First-principles data

When Cd4Zn4S5Se3 [P3m1] is calculated with DFT (LDA), the mean electron mass is 0.09 m_e. When Rb₂CuAuC₄ [Pmmm, orthorhombic] is calculated with PET-OMat-S (machine-learned potential), the bulk modulus is 30 GPa. We ran DFT (PBEsol) on Mg₃Hg₃Se₅Te [P3m1, trigonal] and found that its bulk modulus is 47 GPa. We ran PET-MAD-S 1.6 (machine-learned potential) on CaGeTe₂ [P4/mmm, tetragonal] (remark: without LO-TO splitting) and found that its top optical phonon is 197 cm-1. When KNa3N4Cl2 [Cm] is calculated with DFT (PBEsol), the volume is 18.3 Å³/atom. When Zn5Ag3Al4 [Cm] is calculated with DFT (r2SCAN), the density of states within about 0.4 eV of the Fermi level is 0.223 states/eV per atom, the shear modulus (Hill average) is 41.67 GPa, the Young's modulus (Hill average) is 108.0 GPa, the highest zone-centre vibration of the computed cell is 283.9 cm⁻¹, the Poisson's ratio (Hill average) is 0.296 and the longitudinal speed of sound in a polycrystal is 4.638 km/s. We ran MACE-MPA-0 (machine-learned potential) on tantalum phosphide [I4₁md, tetragonal] ((001) in-plane biaxial strain of +0.8%) and found that its lowest optical phonon at the zone centre (negative if imaginary) is 97.65 cm⁻¹. When PbHg₃TeSe₃ [Cm, monoclinic] (lattice fixed to that of CdHg₃TeSe₃) is calculated with DFT (r2SCAN) (remark: without LO-TO splitting), the top optical phonon is 182 cm-1. When Sn₂Si₃ [Imm2, orthorhombic] (pressure: 3 GPa) is calculated with DFT (PBEsol), the lowest optical phonon at the zone centre (negative if imaginary) is 31.32 cm⁻¹. When ScInSb₂Se₆ [Pm, monoclinic] is calculated with HLE16, the hole mass (harmonic mean over directions) is 0.826 m_e. We ran N12 on AuCd₂AlSe₄ [I-42m, tetragonal] and found that its volume is 26.1 Å³/atom. We ran PET-OMat-S (machine-learned potential) on Mg₅Se₄Te [R3m, rhombohedral] and found that its volume is 28.4 Å³/atom. We ran hybrid DFT (HSE06) on LiHfRhGe [F-43m, cubic] and found that its computed band gap is 2.06 eV. When Ru₆GeSi₂ [P-6, hexagonal] is calculated with vdW-DF-C09, the volume is 13.8 Å³/atom. We ran DFT (r2SCAN) on germanium disulfide [P4₁2₁2, tetragonal] (remark: without LO-TO splitting) and found that its top optical phonon is 432 cm-1. When CsGdS₂ [P6₃/mmc, hexagonal] is calculated with DFT (PBEsol), the net moment is 1.75 μB/atom.